DFT results

At the harmonic transition-state theory on optB88-vdW//rev-vdW-DF2 level, the reaction Al(Me-amd)(CH3)* → Al(CH3)* + Me-amd* on Al-terminated θ-CuAl2(001) (Me-amd: N,N'-dimethylacetamidinate) (remark: the same calculation in rev-vdW-DF2 missed its lab check on barriers) shows a log10 of the forward rate coefficient in s⁻¹ at 200 °C of 7.3, a log10 of the forward rate coefficient in s⁻¹ at 300 °C of 8.5, a log10 of the forward rate coefficient in s⁻¹ at 400 °C of 9.4 and a log10(k_rev/s⁻¹) at 300 °C, per site at unit coverages of 9.9. At the harmonic transition-state theory on RPBE//rev-vdW-DF2 level, the reaction BOC(CF3)(CHC(CF3)(O))* → hfac* + B* on Ir(111) (hfac: hexafluoroacetylacetonate) (remark: the barrier may be too low, as DFT didn't follow the whole path; a much lower path may exist) shows a log10 of the forward rate coefficient in s⁻¹ at 200 °C of -2.3, a log10 of the forward rate coefficient in s⁻¹ at 300 °C of 0.5, a log10 of the forward rate coefficient in s⁻¹ at 400 °C of 2.5 and a log10(k_rev/s⁻¹) at 300 °C, per site at unit coverages of 8.6. At the harmonic transition-state theory on r2SCAN+rVV10//rev-vdW-DF2 level, breakdown of Al(CH2CHCH2)(CH3)2 already adsorbed on Al/Ni-terminated NiAl(110) into Al(CH3)2* and CH2CHCH2* (remark: the same calculation in rev-vdW-DF2 missed its lab check on barriers; the saddle has no imaginary mode on a rigid slab) shows a log10 of the forward rate coefficient in s⁻¹ at 200 °C of 8.2, a log10 of the forward rate coefficient in s⁻¹ at 300 °C of 9.1, a log10 of the forward rate coefficient in s⁻¹ at 400 °C of 9.7, a log10(k_rev/s⁻¹) at 300 °C, per site at unit coverages of 6.7 and a log10 of the reactive sticking coefficient at 300 °C of 0.0. At the harmonic transition-state theory on RPBE//rev-vdW-DF2 level, the reaction Ru(PhEt)(chd)* → Ru(chd)* + PhEt* on Ru(0001) (PhEt: ethylbenzene, chd: 1,3-cyclohexadiene) (remark: the path may rise further; only an estimate, as no saddle converged; the reactant is unbound in this method, so this means little) shows a log10 of the forward rate coefficient in s⁻¹ at 200 °C of -3.2, a log10 of the forward rate coefficient in s⁻¹ at 300 °C of -0.3 and a log10 of the forward rate coefficient in s⁻¹ at 400 °C of 1.8.